Calculated properties

formula & symmetry & functional & remark & result \\
\hline
Ba2Sb & Fm-3m & LDA & - & elastic constant C44 5.67 GPa; Poisson's ratio (Hill average) 0.375; longitudinal speed of sound in a polycrystal 2.788 km/s; transverse speed of sound in a polycrystal 1.245 km/s; elastic Debye temperature 119.2 K \\
Nb2W3Mo4 & P-3m1 & PET-MAD-S 1.6 (machine-learned potential) & - & elastic constant C44 101.9 GPa; Poisson's ratio (Hill average) 0.279; longitudinal speed of sound in a polycrystal 5.002 km/s; transverse speed of sound in a polycrystal 2.772 km/s; elastic Debye temperature 362.9 K \\
InAl3Sb4 & P-4m2 & PET-OMAD-S (machine-learned potential) & - & elastic constant C44 33.77 GPa; Poisson's ratio (Hill average) 0.270; Vickers hardness (empirical estimate) 3.990 GPa; longitudinal speed of sound in a polycrystal 4.242 km/s; transverse speed of sound in a polycrystal 2.380 km/s; elastic Debye temperature 252.7 K \\
Sc3Pd2Ga3Si & P-62m & PET-OMAD-S (machine-learned potential) & - & elastic constant C44 52.17 GPa; Poisson's ratio (Hill average) 0.300; longitudinal speed of sound in a polycrystal 5.131 km/s; transverse speed of sound in a polycrystal 2.741 km/s; elastic Debye temperature 355.0 K \\
MgYLu2O & P4/mmm & MACE-MPA-0 (machine-learned potential) & - & elastic constant C44 54.50 GPa; Poisson's ratio (Hill average) 0.291; longitudinal speed of sound in a polycrystal 4.285 km/s; transverse speed of sound in a polycrystal 2.326 km/s; elastic Debye temperature 276.3 K \\
Nb4InAlC2 & P-6m2 & MACE-MPA-0 (machine-learned potential) & - & elastic constant C44 87.05 GPa; Poisson's ratio (Hill average) 0.271; longitudinal speed of sound in a polycrystal 6.109 km/s; transverse speed of sound in a polycrystal 3.426 km/s; elastic Debye temperature 455.0 K \\
ZrMnPt & P4/nmm & PET-OMat-S (machine-learned potential) & not the ground state & elastic constant C44 57.78 GPa; Poisson's ratio (Hill average) 0.319; longitudinal speed of sound in a polycrystal 3.928 km/s; transverse speed of sound in a polycrystal 2.023 km/s; elastic Debye temperature 259.8 K \\
Mg4IrPdIn2 & P-6m2 & MACE-MPA-0 (machine-learned potential) & - & elastic constant C44 24.07 GPa; Poisson's ratio (Hill average) 0.340; longitudinal speed of sound in a polycrystal 4.041 km/s; transverse speed of sound in a polycrystal 1.988 km/s; elastic Debye temperature 244.5 K \\
Zn6S2Se3Te & P3m1 & Stillinger-Weber (force field) & - & elastic constant C44 29.89 GPa; Poisson's ratio (Hill average) 0.322; longitudinal speed of sound in a polycrystal 5.170 km/s; transverse speed of sound in a polycrystal 2.652 km/s; elastic Debye temperature 310.9 K \\
LiCuGa2Se4 & I-4 & PET-MAD-S 1.6 (machine-learned potential) & - & elastic constant C44 32.05 GPa; Poisson's ratio (Hill average) 0.296; longitudinal speed of sound in a polycrystal 4.112 km/s; transverse speed of sound in a polycrystal 2.215 km/s; elastic Debye temperature 260.7 K \\
Hf2NbSn & P4/mmm & PET-OMat-S (machine-learned potential) & - & elastic constant C44 66.47 GPa; Poisson's ratio (Hill average) 0.327; longitudinal speed of sound in a polycrystal 4.036 km/s; transverse speed of sound in a polycrystal 2.047 km/s; elastic Debye temperature 247.7 K \\
Hf3SSe5 & P31m & PET-OMAD-S+D3(BJ) (machine-learned potential) & - & elastic constant C44 23.89 GPa; highest zone-centre vibration of the computed cell 295.4 cm⁻¹; Poisson's ratio (Hill average) 0.200 \\
Cd4SSeTe2 & P3m1 & Stillinger-Weber (force field) & - & elastic constant C44 23.67 GPa; Poisson's ratio (Hill average) 0.278; longitudinal speed of sound in a polycrystal 3.800 km/s; transverse speed of sound in a polycrystal 2.107 km/s; elastic Debye temperature 225.1 K \\
LaRu2GeP & I4mm & PET-OMat-S (machine-learned potential) & - & elastic constant C44 73.97 GPa; Poisson's ratio (Hill average) 0.242; longitudinal speed of sound in a polycrystal 5.149 km/s; transverse speed of sound in a polycrystal 3.002 km/s; elastic Debye temperature 377.8 K \\
RuNiZn2 & P4/mmm & HSE06 & - & elastic constant C44 116.2 GPa \\
Cs2KRuH6 & Fm-3m & LDA & - & elastic constant C44 16.11 GPa; Poisson's ratio (Hill average) 0.266; longitudinal speed of sound in a polycrystal 3.317 km/s; transverse speed of sound in a polycrystal 1.873 km/s; elastic Debye temperature 245.3 K \\